DFT results

optB88-vdW//rev-vdW-DF2 predicts that NiCp(NO) adsorbed on Al/Ni-terminated NiAl(110) precovered with 2.1 CH3CH(CH2)CH3 per nm² (A = 0.94 nm²) (remark: the same calculation in rev-vdW-DF2 missed its lab check on clean surfaces) has a surface binding energy of the adsorbate, E_b (negative if bound) of -2.47 eV and an adsorption energy difference from the bare surface (positive if weaker) of -0.24 eV.
RPBE-D3//r2SCAN+rVV10 gives SiH₂Cl₂ on OH/H-terminated GaN(101̄0), one OH per top Ga and one H per top N (molecularly adsorbed at 1.01 per nm²) (remark: not checked against measurements; at best metastable, as a reacted form is lower in r2SCAN+rVV10) an adsorption energy, negative when adsorption is favourable of -0.52 eV.
r2SCAN+rVV10//rev-vdW-DF2 gives HCOOH on Cp-precovered Ir(111) (1.9 Cp/nm²) (A = 1.61 nm²) (remark: the same calculation in rev-vdW-DF2 missed its lab check on clean surfaces; the layer has a lower arrangement that the search missed) a surface binding energy of the adsorbate, E_b (negative if bound) of -0.82 eV.
rev-vdW-DF2 predicts that AlCl₃ on the Al-precovered (15.8 atoms nm⁻²), Al/Rh-terminated RhAl(110) surface (A = 1.01 nm²) (remark: this method missed its lab check on clean surfaces; the surface itself rearranges) has a surface binding energy of the adsorbate, E_b (negative if bound) of -1.99 eV.
optB88-vdW//rev-vdW-DF2 predicts that Mo((CH3)3CN)2Cl2 adsorbed on Mo(110) precovered with 11.4 O per nm² (1.75 nm² cell) (remark: the same calculation in rev-vdW-DF2 missed its lab check on clean surfaces; the layer rearranges into a higher form than its reference, and a lower one may exist; it may split as it lands; the layer has a lower arrangement that the search missed) has a surface binding energy of the adsorbate, E_b (negative if bound) of -2.02 eV.
RPBE-D3//r2SCAN+rVV10 gives EtOH adsorbed on bare β-Si3N4(10-10) (coverage 0.76 per nm², intact) (remark: not checked against measurements; a bond of the surface opens) an adsorption energy, negative when adsorption is favourable of -1.78 eV.
HSE06-D3//r2SCAN+rVV10 gives Ti(NMe2)4 adsorbed on bare In0.5Ga0.5As(110) (molecularly adsorbed at 0.51 per nm²) (remark: the same calculation in r2SCAN+rVV10 missed its lab check; the alloy is an ordered stand-in) an adsorption energy, negative when adsorption is favourable of -1.71 eV.
rev-vdW-DF2 predicts that Al(CH3CH(CH2)CH3)3 adsorbed on Al-terminated RuAl(100) precovered with 1.9 (EtCp) per nm² (1.61 nm² cell) (remark: this method missed its lab check on clean surfaces; the layer rearranges into a lower form than its reference) has a surface binding energy of the adsorbate, E_b (negative if bound) of -0.94 eV.